Simulation summary

(101)-oriented alpha-cristobalite SiO₂ with 4.9 Q3 Si-OH surface sites per nm², band of the Si-O stretch of OH bonded to Hf and Si (one mode per cell) at the reacting site after the step O-Hf(OMe)3* + H2O → O-Hf(OH)(OMe)2* + MeOH (earlier: Hf(OMe)4 monomer binds at O-H and loses OMe as MeOH), cell covering 1.6 square nanometres / r2SCAN+rVV10 (remark: such values missed their lab check in r2SCAN+rVV10; the product may have lower forms) / ω_harm 855 cm⁻¹ / harmonic frequency with H replaced by D 861 cm⁻¹